Calculated properties

crystal & space group & case & method & remark & result \\
\hline
ZnInGaO$_4$ (IGZO) & R3m & Mg$_{Zn}$, ordered model, neutral, 1e20 defects/cm³ & r2SCAN + T-matrix and Boltzmann transport & this method missed its lab check; the real, disordered material conducts heat much less well & mean phonon-defect scattering rate τ⁻¹ at 0.5 THz from the force-constant perturbation V$_K$ alone 0.00053 ns⁻¹; mean phonon-defect scattering rate τ⁻¹ at 1 THz from the force-constant perturbation V$_K$ alone 0.0077 ns⁻¹; mean phonon-defect scattering rate τ⁻¹ at 1.5 THz from the force-constant perturbation V$_K$ alone 0.050 ns⁻¹; mean phonon-defect scattering rate τ⁻¹ at 2 THz from the force-constant perturbation V$_K$ alone 0.16 ns⁻¹; mean phonon-defect scattering rate τ⁻¹ at 3 THz from the force-constant perturbation V$_K$ alone 4.4 ns⁻¹; mean phonon-defect scattering rate τ⁻¹ at 4 THz from the force-constant perturbation V$_K$ alone 6.0 ns⁻¹ \\
Pt (platinum) & Fm$\bar{3}$m & Cl trapped at a vacancy, vacancies in equilibrium, under 1 bar of Cl2, if no compound forms & r2SCAN & not checked against measurements; run without spin, though r2SCAN would give the crystal moments & log10 of the chlorine solubility (atoms per host atom) at 100 °C -38.7; log10 of the chlorine solubility (atoms per host atom) at 400 °C -23.0; log10 of the chlorine solubility (atoms per host atom) at 800 °C -15.6 \\
polar orthorhombic (Pca21) ZrO$_2$ with Ga on 6.25% of the cation sites and compensating vacancies on 1.56% of the O sites & - & stress-free, one quasi-random Zr30Ga2O63 cell, single domain, axis 1 the long one and 3 along the polarization as counted from fluorite & r2SCAN & not checked against measurements & elastic stiffness coefficient c11 (Voigt notation) 301 GPa; elastic stiffness coefficient c22 (Voigt notation) 376 GPa; elastic stiffness coefficient c33 (Voigt notation) 387 GPa; elastic stiffness coefficient c23 (Voigt notation) 129 GPa; elastic stiffness coefficient c13 (Voigt notation) 93 GPa; elastic stiffness coefficient c12 (Voigt notation) 117 GPa \\
a free-standing (001) film of 6 cation layers cut from polar orthorhombic (Pca21) Hf0.5Zr0.5O2 & - & polar axis c, Hf and Zr in alternate planes, with 2 HF taken up on each face per 26 Å² cell, faces named by its polarization as cut & r2SCAN+rVV10 & not checked against measurements; the film left that phase as it relaxed, and what it became depends on the search & average Bader charge on the cations of cation plane 1, counting from the surface with positive polarization charge 2.72 e; average Bader charge on the cations of cation plane 2, counting from the surface with positive polarization charge 2.66 e; average Bader charge on the cations of cation plane 3, counting from the surface with positive polarization charge 2.66 e; average Bader charge on the cations of cation plane 4, counting from the surface with positive polarization charge 2.66 e; average Bader charge on the cations of cation plane 5, counting from the surface with positive polarization charge 2.66 e; average Bader charge on the cations of cation plane 6, counting from the surface with positive polarization charge 2.72 e \\